compound	space group	system	theory	result
VSnS4	C2/m	sheet, 2 layers	PBE+D3(BJ)	total magnetic moment per atom 0.12 Bohr magnetons per atom
rock-salt TiN	Fm-3m	(110) surface, 7.5 Å film	MEAM (force field)	surface energy σ 3.27 J/m²